Relaxed structures from a DFT study of the reaction SiH2Cl* → SiH2* + Cl* (further dissociation; following SiH2Cl2 → SiH2Cl* + Cl*; the grafted Si is bonded to three W of the surface) on bare W(110)

They can include metastable forms and reference structures, such as a clean host or a free molecule. Learned potentials proposed many of the starting structures, and made any amorphous part.

A slab (Cl2H2SiW64), relaxed in r2SCAN+rVV10 with the first 32 atoms held:
69
Lattice="10.9511 0 0 -3.6504 10.3248 0 0 0 22.5" pbc="T T F"
W 0.913 1.291 6
W 3.65 1.291 6
W 6.388 1.291 6
W 9.126 1.291 6
W 0 3.872 6
W 2.738 3.872 6
W 5.475 3.872 6
W 8.213 3.872 6
W -0.913 6.453 6
W 1.825 6.453 6
W 4.563 6.453 6
W 7.301 6.453 6
W -1.825 9.034 6
W 0.913 9.034 6
W 3.65 9.034 6
W 6.388 9.034 6
W 0 0 8.235
W 2.738 0 8.235
W 5.476 0 8.235
W 8.213 0 8.235
W -0.913 2.581 8.235
W 1.825 2.581 8.235
W 4.563 2.581 8.235
W 7.301 2.581 8.235
W -1.825 5.162 8.235
W 0.913 5.162 8.235
W 3.65 5.162 8.235
W 6.388 5.162 8.235
W -2.738 7.744 8.235
W 0 7.744 8.235
W 2.738 7.744 8.235
W 5.475 7.744 8.235
W 3.64 1.272 10.45
W 0.897 1.294 10.489
W 6.375 1.301 10.484
W 9.107 1.295 10.475
W 0 3.875 10.493
W 2.737 3.863 10.489
W 5.467 3.882 10.466
W 8.214 3.871 10.486
W -0.901 6.45 10.479
W 1.839 6.455 10.478
W 4.578 6.467 10.471
W 7.322 6.468 10.451
W -1.821 9.039 10.474
W 0.917 9.029 10.472
W 3.647 9.04 10.475
W 6.384 9.04 10.484
W 8.207 0.025 12.639
W 1.854 2.531 12.642
W 6.413 5.195 12.647
W 9.085 5.191 12.648
W -0.008 7.725 12.637
W 8.201 7.734 12.629
W 2.721 7.756 12.646
W 5.452 7.76 12.638
W -0.927 10.314 12.618
W 1.831 10.302 12.638
W 7.293 10.305 12.635
W 4.546 2.539 12.674
W 7.32 2.606 12.678
W 9.987 2.584 12.681
W 0.897 5.19 12.69
W 3.619 5.214 12.718
H 4.464 2.608 14.496
Si 5.131 4.176 14.496
H 3.577 5.052 14.529
Cl 0.563 3.463 14.554
Cl 5.37 4.192 16.533

A slab (Cl2H2SiW64), relaxed in r2SCAN+rVV10 with the first 32 atoms held:
69
Lattice="10.9511 0 0 -3.6504 10.3248 0 0 0 22.5" pbc="T T F"
W 0.913 1.291 6
W 3.65 1.291 6
W 6.388 1.291 6
W 9.126 1.291 6
W 0 3.872 6
W 2.738 3.872 6
W 5.475 3.872 6
W 8.213 3.872 6
W -0.913 6.453 6
W 1.825 6.453 6
W 4.563 6.453 6
W 7.301 6.453 6
W -1.825 9.034 6
W 0.913 9.034 6
W 3.65 9.034 6
W 6.388 9.034 6
W 0 0 8.235
W 2.738 0 8.235
W 5.476 0 8.235
W 8.213 0 8.235
W -0.913 2.581 8.235
W 1.825 2.581 8.235
W 4.563 2.581 8.235
W 7.301 2.581 8.235
W -1.825 5.162 8.235
W 0.913 5.162 8.235
W 3.65 5.162 8.235
W 6.388 5.162 8.235
W -2.738 7.744 8.235
W 0 7.744 8.235
W 2.738 7.744 8.235
W 5.475 7.744 8.235
W 0.912 1.287 10.49
W 3.64 1.269 10.474
W 6.382 1.298 10.491
W 9.119 1.298 10.474
W 0.001 3.871 10.471
W 2.738 3.85 10.489
W 5.466 3.874 10.467
W 8.207 3.877 10.481
W -0.901 6.449 10.472
W 1.838 6.439 10.483
W 4.576 6.456 10.477
W 7.319 6.466 10.453
W -1.826 9.017 10.469
W 0.913 9.03 10.477
W 3.645 9.036 10.472
W 6.384 9.043 10.482
W 8.211 0.017 12.649
W 10.939 0.001 12.63
W 10.019 2.572 12.641
W -1.789 5.154 12.635
W -2.726 7.753 12.611
W 0.013 7.76 12.633
W 5.473 7.766 12.619
W 1.891 10.277 12.648
W 4.576 2.538 12.706
W 1.756 2.617 12.661
W 7.294 2.566 12.676
W 0.903 5.162 12.655
W 3.612 5.201 12.725
W 6.434 5.196 12.659
W 2.74 7.743 12.654
W -0.894 10.302 12.658
Si 5.136 4.174 14.502
H 6.395 5.296 14.494
Cl 3.009 1.592 14.554
H 3.725 5.224 14.553
Cl 5.175 3.868 16.528

A slab (Cl2H2SiW64), relaxed in r2SCAN+rVV10 with the first 32 atoms held:
69
Lattice="10.9511 0 0 -3.6504 10.3248 0 0 0 22.5" pbc="T T F"
W 0.913 1.291 6
W 3.65 1.291 6
W 6.388 1.291 6
W 9.126 1.291 6
W 0 3.872 6
W 2.738 3.872 6
W 5.476 3.872 6
W 8.213 3.872 6
W -0.913 6.453 6
W 1.825 6.453 6
W 4.563 6.453 6
W 7.301 6.453 6
W -1.825 9.034 6
W 0.913 9.034 6
W 3.65 9.034 6
W 6.388 9.034 6
W 0 0 8.235
W 2.738 0 8.235
W 5.476 0 8.235
W 8.213 0 8.235
W -0.913 2.581 8.235
W 1.825 2.581 8.235
W 4.563 2.581 8.235
W 7.301 2.581 8.235
W -1.825 5.162 8.235
W 0.913 5.162 8.235
W 3.65 5.162 8.235
W 6.388 5.162 8.235
W -2.738 7.744 8.235
W 0 7.744 8.235
W 2.738 7.744 8.235
W 5.476 7.744 8.235
W 0.905 1.292 10.488
W 3.649 1.291 10.495
W 6.378 1.276 10.486
W 9.112 1.292 10.465
W 0.018 3.885 10.452
W 2.751 3.868 10.476
W 5.486 3.871 10.477
W 8.228 3.877 10.476
W 4.567 6.449 10.473
W -0.916 6.462 10.483
W 1.824 6.45 10.474
W 7.296 6.455 10.475
W -1.843 9.037 10.475
W 0.901 9.039 10.492
W 3.639 9.013 10.45
W 6.382 9.038 10.483
W 1.799 2.616 12.638
W 0.918 5.174 12.623
W 3.652 5.154 12.637
W 6.379 5.17 12.647
W 9.111 5.193 12.622
W 0.005 7.737 12.637
W 5.484 7.735 12.644
W -2.742 7.765 12.64
W 2.738 7.754 12.626
W 4.544 10.283 12.647
W 0.003 0 12.677
W 2.683 0.002 12.685
W -0.889 2.609 12.677
W 4.534 2.609 12.688
W 7.266 2.632 12.707
W 1.864 10.28 12.667
Si 8.702 1.51 14.499
H 7.365 2.677 14.525
H 9.97 2.657 14.501
Cl 4.212 0.888 14.564
Cl 8.75 1.297 16.54

A slab (Cl2H2SiW64), relaxed in r2SCAN+rVV10 with the first 32 atoms held:
69
Lattice="10.9511 0 0 -3.6504 10.3248 0 0 0 22.5" pbc="T T F"
W 0.913 1.291 6
W 3.65 1.291 6
W 6.388 1.291 6
W 9.126 1.291 6
W 0 3.872 6
W 2.738 3.872 6
W 5.475 3.872 6
W 8.213 3.872 6
W -0.913 6.453 6
W 1.825 6.453 6
W 4.563 6.453 6
W 7.301 6.453 6
W -1.825 9.034 6
W 0.913 9.034 6
W 3.65 9.034 6
W 6.388 9.034 6
W 0 0 8.235
W 2.738 0 8.235
W 5.476 0 8.235
W 8.213 0 8.235
W -0.913 2.581 8.235
W 1.825 2.581 8.235
W 4.563 2.581 8.235
W 7.301 2.581 8.235
W -1.825 5.162 8.235
W 0.913 5.162 8.235
W 3.65 5.162 8.235
W 6.388 5.162 8.235
W -2.738 7.744 8.235
W 0 7.744 8.235
W 2.738 7.744 8.235
W 5.475 7.744 8.235
W 0.903 1.287 10.463
W 3.653 1.29 10.493
W 6.395 1.285 10.459
W 9.122 1.3 10.483
W 0.01 3.866 10.486
W 2.744 3.868 10.49
W 5.477 3.87 10.492
W 8.221 3.882 10.455
W 1.834 6.445 10.486
W -0.91 6.451 10.483
W 4.563 6.463 10.463
W 7.297 6.457 10.481
W -1.83 9.036 10.481
W 0.905 9.024 10.455
W 3.64 9.035 10.483
W 6.377 9.042 10.482
W -0.004 0.01 12.642
W -0.886 2.583 12.631
W -1.825 5.166 12.632
W 0.864 5.197 12.642
W 6.393 5.189 12.629
W -0.003 7.742 12.632
W 2.745 7.718 12.631
W 5.464 7.745 12.642
W 8.204 7.751 12.643
W -0.936 10.311 12.629
W 1.808 2.566 12.677
W 4.594 2.56 12.651
W 7.306 2.621 12.704
W 3.658 5.184 12.677
W 1.79 10.307 12.704
W 4.582 10.312 12.699
H 5.225 0.149 14.502
Si 6.725 1.053 14.538
H 7.078 2.772 14.501
Cl 3.288 3.483 14.569
Cl 6.747 1.041 16.586

A slab (Cl2H2SiW64), relaxed in r2SCAN+rVV10 with the first 32 atoms held:
69
Lattice="10.9511 0 0 -3.6504 10.3248 0 0 0 22.5" pbc="T T F"
W 0.913 1.291 6
W 3.65 1.291 6
W 6.388 1.291 6
W 9.126 1.291 6
W 0 3.872 6
W 2.738 3.872 6
W 5.475 3.872 6
W 8.213 3.872 6
W -0.913 6.453 6
W 1.825 6.453 6
W 4.563 6.453 6
W 7.301 6.453 6
W -1.825 9.034 6
W 0.913 9.034 6
W 3.65 9.034 6
W 6.388 9.034 6
W 0 0 8.235
W 2.738 0 8.235
W 5.476 0 8.235
W 8.213 0 8.235
W -0.913 2.581 8.235
W 1.825 2.581 8.235
W 4.563 2.581 8.235
W 7.301 2.581 8.235
W -1.825 5.162 8.235
W 0.913 5.162 8.235
W 3.65 5.162 8.235
W 6.388 5.162 8.235
W -2.738 7.744 8.235
W 0 7.744 8.235
W 2.738 7.744 8.235
W 5.475 7.744 8.235
W 8.223 3.885 10.441
W 0.904 9.022 10.443
W 0.915 1.291 10.45
W 3.657 1.29 10.491
W 6.393 1.296 10.458
W 9.131 1.288 10.492
W 0.008 3.868 10.485
W 2.75 3.863 10.5
W 5.472 3.875 10.493
W 1.832 6.443 10.482
W -0.91 6.457 10.481
W 4.563 6.455 10.451
W 7.294 6.46 10.484
W -1.837 9.038 10.483
W 3.648 9.04 10.491
W 6.376 9.044 10.5
W -0.892 2.595 12.632
W 7.332 2.627 12.647
W 9.113 5.144 12.633
W 0.868 5.185 12.645
W 6.395 5.187 12.632
W -2.702 7.708 12.646
W -0.002 7.74 12.622
W 2.73 7.706 12.622
W -0.945 10.304 12.623
W 0.024 0.02 12.671
W 8.166 0.058 12.731
W 1.808 2.559 12.668
W 4.634 2.561 12.725
W 3.662 5.193 12.671
W 5.461 7.721 12.669
W 1.792 10.278 12.679
Si 6.411 1.292 14.51
H 1.693 10.238 14.491
Cl 3.242 3.521 14.567
Cl 5.892 9.39 14.568
H 6.428 1.309 15.996

A slab (Cl2H2SiW64), relaxed in r2SCAN+rVV10 with the first 32 atoms held:
69
Lattice="10.9511 0 0 -3.6504 10.3248 0 0 0 22.5" pbc="T T F"
W 0.913 1.291 6
W 3.65 1.291 6
W 6.388 1.291 6
W 9.126 1.291 6
W 0 3.872 6
W 2.738 3.872 6
W 5.475 3.872 6
W 8.213 3.872 6
W -0.913 6.453 6
W 1.825 6.453 6
W 4.563 6.453 6
W 7.301 6.453 6
W -1.825 9.034 6
W 0.913 9.034 6
W 3.65 9.034 6
W 6.388 9.034 6
W 0 0 8.235
W 2.738 0 8.235
W 5.476 0 8.235
W 8.213 0 8.235
W -0.913 2.581 8.235
W 1.825 2.581 8.235
W 4.563 2.581 8.235
W 7.301 2.581 8.235
W -1.825 5.162 8.235
W 0.913 5.162 8.235
W 3.65 5.162 8.235
W 6.388 5.162 8.235
W -2.738 7.744 8.235
W 0 7.744 8.235
W 2.738 7.744 8.235
W 5.475 7.744 8.235
W 0.902 9.018 10.445
W 0.891 1.288 10.474
W 3.644 1.29 10.483
W 6.382 1.285 10.471
W 9.115 1.296 10.512
W 0.011 3.877 10.475
W 2.747 3.864 10.497
W 5.472 3.872 10.485
W 8.232 3.884 10.453
W -0.911 6.448 10.478
W 1.833 6.447 10.486
W 4.563 6.465 10.461
W 7.301 6.463 10.468
W -1.831 9.034 10.472
W 3.639 9.033 10.478
W 6.371 9.048 10.493
W 2.727 0.006 12.624
W 0.862 5.197 12.639
W 6.386 5.198 12.62
W 9.128 5.154 12.619
W 2.746 7.739 12.639
W 5.455 7.739 12.63
W 8.198 7.749 12.634
W 0.005 7.761 12.624
W 1.799 10.295 12.647
W -0.911 2.607 12.689
W 1.826 2.578 12.651
W 7.279 2.675 12.668
W 3.664 5.185 12.678
W -3.605 10.28 12.655
W 4.599 2.541 12.75
W 4.508 10.307 12.759
Si 6.282 1.348 14.511
H 7.523 2.565 14.462
Cl 9.797 0.862 14.583
Cl 3.191 3.555 14.583
H 6.305 1.334 15.997

A slab (Cl2H2SiW64), relaxed in r2SCAN+rVV10 with the first 32 atoms held:
69
Lattice="10.9511 0 0 -3.6504 10.3248 0 0 0 22.5" pbc="T T F"
W 0.913 1.291 6
W 3.65 1.291 6
W 6.388 1.291 6
W 9.126 1.291 6
W 0 3.872 6
W 2.738 3.872 6
W 5.476 3.872 6
W 8.213 3.872 6
W -0.913 6.453 6
W 1.825 6.453 6
W 4.563 6.453 6
W 7.301 6.453 6
W -1.825 9.034 6
W 0.913 9.034 6
W 3.65 9.034 6
W 6.388 9.034 6
W 0 0 8.235
W 2.738 0 8.235
W 5.476 0 8.235
W 8.213 0 8.235
W -0.913 2.581 8.235
W 1.825 2.581 8.235
W 4.563 2.581 8.235
W 7.301 2.581 8.235
W -1.825 5.162 8.235
W 0.913 5.162 8.235
W 3.65 5.162 8.235
W 6.388 5.162 8.235
W -2.738 7.744 8.235
W 0 7.744 8.235
W 2.738 7.744 8.235
W 5.476 7.744 8.235
W 0.903 9.019 10.446
W 0.899 1.287 10.455
W 3.65 1.29 10.488
W 6.376 1.303 10.465
W 9.114 1.299 10.498
W 0.002 3.87 10.489
W 2.752 3.861 10.491
W 5.475 3.875 10.497
W 8.227 3.885 10.471
W 1.835 6.445 10.484
W -0.911 6.465 10.469
W 4.563 6.468 10.459
W 7.303 6.458 10.48
W -1.835 9.035 10.474
W 3.642 9.042 10.486
W 6.378 9.045 10.473
W 10.935 0.01 12.632
W 0.878 5.205 12.62
W 6.341 5.215 12.621
W -0.018 7.735 12.615
W 2.738 7.718 12.639
W 8.19 7.73 12.637
W 5.45 7.763 12.636
W -0.942 10.312 12.612
W 8.22 0.007 12.669
W -0.828 2.552 12.667
W 1.817 2.573 12.67
W 7.308 2.628 12.721
W 3.66 5.183 12.685
W 9.1 5.185 12.669
W 1.78 10.277 12.667
W 4.625 2.562 12.763
H 2.092 9.999 14.449
Si 6.19 1.353 14.529
Cl 3.189 3.54 14.582
Cl 8.891 3.534 14.569
H 6.297 1.365 16.011
